LaNbF7 (Pmmn) was studied in HSE06, where its calculated bandgap energy equals 2.23 eV.

Within r2SCAN, LaWMo3N5 (P4mm) is found to have a compression modulus of 251 GPa.

Cs2Ce(PO4)2 (P-3m1) (compare: mixture) was studied in RPBE, where its V_RPBE equals 22.01 A^3/atom and its RPBE enthalpy of formation ΔH_f at 0 K equals -2.451 eV atom⁻¹.

K2CuCoO4 (I-4) was studied in r2SCAN, where its net magnetization equals 0.50 Bohr magnetons per atom.

CsKBe2O3 (C2/m) was studied in HSE06, where its calculated bandgap energy equals 3.51 eV.

MgGa3 (I4/mmm) was studied in PBE, where its volume equals 18.8 A^3/atom.

Within LDA, NbTeSe (P63mc) is found to have a ΔH_f of -0.68 eV atom⁻¹.

CsHSe (P4/nmm) was studied in HSE06, where its calculated direct band gap equals 3.51 eV.

CaY2C (P-3m1) was studied in r2SCAN, where its ρ equals 3.50 g/cm3, its signed distance to the hull of all other phases (positive above) equals 28 meV/atom, its energy of cohesion equals 4.77 eV atom⁻¹ and its N(E_F) equals 0.49 per eV per atom.

Within HSE06, Ca2LaBr6 (P21/m) is found to have a calculated bandgap energy of 0.79 eV.

Within r2SCAN, KAu4In4 (I422) is found to have a volume of 26.2 A^3/atom.

SrGa2 (P6/mmm) was studied in r2SCAN, where its compression modulus equals 48 GPa.